Calculated properties

Q: What does vdW-DF-cx give for a free-standing 2D crystal of CdSe₂Sn (remark: doubtful)?
A: The electron affinity χ is 4.07 eV.

Q: What does HSE06 give for a free-standing 2D crystal of molybdenum ditelluride (MoTe₂) (-1% in-plane biaxial strain)?
A: The electron affinity χ is 3.50 eV.